PBEsol on HSE06 geometries gives Zn on Si's site next to interstitial F in diamond cubic Si (space group Fd-3m) (charge +1, spin 1, about Cs symmetry, nucleus: Si with 4 Si at 2.34 to 2.36 Å, 3.68 Å from the atom with the most spin) (remark: the ground state is unsure; not fully relaxed; sensitive to the k-mesh; the isotropic part lacks core polarization) a ²⁹Si Fermi contact term of -6.07 MHz and an A_dip(²⁹Si) (A∥ = A_iso + 2A_dip) of -2.22 MHz.
HSE predicts that an O-on-C substitution (OC) in 4H-silicon carbide (space group P6₃mc) (4H polytype, charge +1, spin 1/2, on the hexagonal site of C, about Cs symmetry, nucleus: Si with 4 C at 1.88 to 1.89 Å, 3.09 Å from the atom with the most spin, mean of 2 alike) (remark: the isotropic part lacks core polarization) has a ²⁹Si Fermi contact term of -30.7 MHz and an A_dip(²⁹Si) (A∥ = A_iso + 2A_dip) of -1.17 MHz.
PBEsol on HSE06 geometries predicts that a vacancy of O next to a vacancy of O in α-quartz SiO2 (space group P3221) (charge -1, spin 1/2, about C2 symmetry, nucleus: Si with 2 O at 1.68 Å and 2 Si at 2.53 Å, with the most spin) (remark: the isotropic part lacks core polarization) has a ²⁹Si Fermi contact term of -565 MHz and an A_dip(²⁹Si) (A∥ = A_iso + 2A_dip) of -27.0 MHz.
DD-PBE0 on HSE06 geometries predicts that a P-on-Si substitution neighboring a P-on-Si substitution (PSi–PSi) in β-silicon nitride (space group P6₃/m) (charge +1, spin 1/2, about C1 symmetry, nucleus: Si with 4 N at 1.72 to 1.73 Å, 2.89 Å from the atom with the most spin) (remark: this charge is never the stable one; the isotropic part lacks core polarization) has a ²⁹Si Fermi contact term of -73.8 MHz and an A_dip(²⁹Si) (A∥ = A_iso + 2A_dip) of -4.97 MHz.
PBEsol on HSE06 geometries predicts that a N monovacancy neighboring an Al-on-Si substitution (VN–AlSi) in sinoite (disilicon dinitride oxide) (charge +1, spin 1/2, about C1 symmetry, nucleus: Si with 1 O at 1.59 Å and 2 N at 1.69 to 1.70 Å, with the most spin) (remark: this charge is never the stable one; not fully relaxed; the isotropic part lacks core polarization) has a ²⁹Si Fermi contact term of -239 MHz and an A_dip(²⁹Si) (A∥ = A_iso + 2A_dip) of -26.0 MHz.